When 1L-PbBi2Te4/1L-MoTe2 is calculated with HSE06 with a spin-orbit shift (remark: unreliable, as it has next to no gap), the calculated band gap Eg of MoTe2 is 1.367 eV and the calculated band gap Eg of PbBi2Te4 is 0.449 eV.
When KPtIO6 (P312) is calculated with r²SCAN, the √⟨u_c²⟩ of O at 298 K is 0.107 angstrom and the rms displacement of O perpendicular to c at 298 K is 0.088 angstrom.
When TbErAc2O6 (P21/c) is calculated with r²SCAN (remark: 4f levels left out), the ΔHf (incl. SOC) is -3.769 eV/atom.
We ran r²SCAN on Sr2InGaS5 (Cmc21) and found that its Sr root mean square displacement (1D RMSD) at 298 K is 0.110 angstrom, its In root mean square displacement (1D RMSD) at 298 K is 0.107 angstrom, its Ga root mean square displacement (1D RMSD) at 298 K is 0.099 angstrom and its S root mean square displacement (1D RMSD) at 298 K is 0.106 angstrom.
We ran r²SCAN on BaB12H12 (barium dodecahydro-closo-dodecaborate) (P31c) (temp. 600 K) and found that its a-axis phonon thermal conductivity κph is 0.78 W/m·K, its lattice thermal conductivity along [010] is 0.78 W/m·K and its κph ∥ c is 0.91 W/m·K.
When Ni3TeO8 (P2) is calculated with r2SCAN+U, the O rms displacement from equilibrium along a, ⟨u_a²⟩^(1/2), at 298 K is 0.077 angstrom, the root mean square displacement (RMSD) of O along the crystallographic b axis at 298 K is 0.072 angstrom and the √⟨u_c²⟩ of O at 298 K is 0.070 angstrom.
We ran r2SCAN+rVV10 shifted to the HSE06 gap on C16H12ClN3S (P-1) and found that its Abbe number is 5.4.
We ran r2SCAN+rVV10 on Rb2TcS3 (C2/m) and found that its calculated energy band gap is 0.3 eV.
We ran r2SCAN+SOC on NiRh4 (Immm) and found that its magnetocrystalline anisotropy constant is 0.24 MJ/m³, its MAE is 0.098 meV per magnetic atom, its magnetic anisotropy field HK is 1.9 T, its magnetic hardness parameter κ is 1.78 and its BH_max limit is 19 kJ/m³.
We ran r2SCAN+rVV10 shifted to the HSE06 gap on C12H14N2O2 (P-1) and found that its Abbe number is 8.4.
When LaPtSi (I41md) is calculated with r²SCAN, the silicon electric field gradient (EFG) asymmetry parameter is 0.18.
When a nearest-neighbor V_O–V_Al pair in rhombohedral LAO (R-3c) is calculated with HSE (remark: the host may rearrange around v_Al–v_O(+2); the host may rearrange around v_Al–v_O(+1); a level of v_Al–v_O may be missing), the (+1/+2) thermodynamic transition level above the valence band edge is 0.94 eV and the (+1/+2) thermodynamic transition level below the conduction band edge is 4.52 eV.
We ran r2SCAN with HSE06 band edges on Na on Ba's site in Ba3(PO4)2 (R-3m) (site 6c at 0 0 0.21, in the growth that favours it most) and found that its defect formation energy at the valence band maximum (q = 0) is 1.18 eV.
We ran r²SCAN on the 189Os Mössbauer effect in TlOs(SO4)2 (C2/m) and found that its electric quadrupole interaction parameter eQV_zz for osmium is -19.76 mm/s, its electric field gradient (EFG) Vzz at osmium nuclei is -27.7 ×10²¹ V/m² and its osmium electric field gradient (EFG) asymmetry parameter is 0.86.
We ran r2SCAN+rVV10 on BaAu2GeSe2S2 (C2) and found that its germanium electric field gradient (EFG) asymmetry parameter is 0.61.
We ran r²SCAN on Na2ThNpN4 (P2/m) and found that its formation energy relative to the convex hull is 15 meV/atom.
We ran r2SCAN+SOC on KSmTe2 (R-3m) and found that its undoped Seebeck coefficient at 600 K is -14 μV/K.
When Zr5Co2Pt (I4/mcm) is calculated with r²SCAN, the electric field gradient (EFG) Vzz at platinum nuclei is -0.90 ×10²¹ V/m² and the platinum electric field gradient (EFG) asymmetry parameter is 0.00.
We ran r²SCAN on IrSbS (Pca21) and found that its electric field gradient (EFG) Vzz at iridium nuclei is -6.85 ×10²¹ V/m², its iridium electric field gradient (EFG) asymmetry parameter is 0.51, its Ir quadrupolar coupling magnitude is 135 MHz and its position of the highest-frequency peak in the iridium NQR spectrum is 70.4 MHz.
We ran r²SCAN on Er3BeCrS7 (P63) and found that its mean-field ordering temperature excluding 4f moments is 212 K and its θCW without 4f moments is -184 K.
We ran HSE on Y3Np2O10 (C2/m) and found that its calculated energy band gap is 1.5 eV.
When Ti2FeCoIr2In2 (P-4m2) is calculated with r²SCAN, the cobalt electric field gradient (EFG) asymmetry parameter is 0.34.
When NbW7 (P4/mmm) is calculated with r²SCAN, the real relative permittivity (n² − k²) at 633 nm is -0.38.
When Cmc21 SrBi2Ta2O9(100) on Pnma BaI2(100) is calculated with r2SCAN+rVV10, the work of separation (WoS) is 0.41 J/m².
When ZrTiNb (I212121) is calculated with r²SCAN, the DOS at EF is 1.65 per eV per atom.
We ran r2SCAN+rVV10 on MnIrSe4 (P2/m) and found that its Ir quadrupolar coupling magnitude is 186 MHz and its position of the highest-frequency peak in the iridium NQR spectrum is 94.9 MHz.
When MgCoP4O12 (C2/c) (temp. 600 K) is calculated with r2SCAN+U, the percentage contribution of four-phonon processes to the scattering of heat-carrying phonons is 29 and the coherence contribution to lattice thermal conductivity in percent is 41.
When ScRh4PdGa2 (P4/mmm) is calculated with r2SCAN+SOC, the Rh orbital magnetic moment (spin quantization axis along c) is 0.023 μ_B, the Pd orbital magnetic moment (spin quantization axis along c) is 0.038 μ_B and the orbital magnetic moment of rhodium with spins along the a axis is 0.019 μ_B.
We ran HSE06+SOC on FeAl3 (P42/mnm) and found that its conductivity-to-relaxation-time ratio (undoped, a direction, 300 K) is 6.6e-06 ×10¹⁸ per Ω m s, its conductivity-to-relaxation-time ratio (undoped, a direction, 600 K) is 0.011 ×10¹⁸ per Ω m s, its conductivity-to-relaxation-time ratio (undoped, a direction, 900 K) is 0.17 ×10¹⁸ per Ω m s, its c-axis electrical conductivity per relaxation time σ/τ of the undoped material at 300 K is 1.4e-05 ×10¹⁸ per Ω m s, its c-axis electrical conductivity per relaxation time σ/τ of the undoped material at 600 K is 0.019 ×10¹⁸ per Ω m s and its c-axis electrical conductivity per relaxation time σ/τ of the undoped material at 900 K is 0.27 ×10¹⁸ per Ω m s.
We ran r2SCAN+SOC on antiperovskite Sr3GeO (Pnma) (remark: The undoped crystal's own electrons and holes change the coefficient by 10 μV/K or more up to 10¹⁸ per cm³ at 600 K and up to 10¹⁹ at 900 K, and the second set's often at heavier doping and lower temperature too. Those values hang on the gap, and on giving electrons and holes the same relaxation time. r2SCAN usually makes a gap too narrow. HSE06 gives these bands a gap of 0.70 eV) and found that its Seebeck coefficient Sa of the undoped material at 900 K is -2 μV/K and its undoped thermopower at 900 K with ∇T along c is 33 μV/K.
We ran r2SCAN+SOC on CrPdPt4 (Pmmm) and found that its magnetocrystalline anisotropy constant is 4.00 MJ/m³ and its MAE is 2.2 meV per magnetic atom.
We ran r²SCAN on Mg5RhAu2 (Pbam) and found that its electric field gradient (EFG) Vzz at gold nuclei is 18.6 ×10²¹ V/m², its gold electric field gradient (EFG) asymmetry parameter is 0.01, its Au quadrupolar coupling magnitude is 246 MHz and its position of the highest-frequency peak in the gold NQR spectrum is 123 MHz.